Compound	Space group	Case	Theory	Remark	p-type carrier mobility at 300 K, perpendicular to the plane of applied strain [cm²/Vs]	experiment
ordered Sc0.75In0.25N	Pmmm, no. 47	-	PBEsol on HSE06 bands with spin–orbit coupling	doubtful	197.4	-
GeSi3C3Sn	Cm, no. 8	(010) biaxial strain, ε = +1%	PBEsol on HSE06 bands with spin–orbit coupling	doubtful	46.24	-
InScY2N4	P4mm, no. 99	-	PBEsol on HSE06 bands with spin–orbit coupling	doubtful	20.34	-
SiC	P42/mnm	-	PBEsol on HSE06 bands with spin–orbit coupling	doubtful	127.4	SiC (6H, P63mc): hole mobility 40 cm²/(V s) (300 K, drift mobility)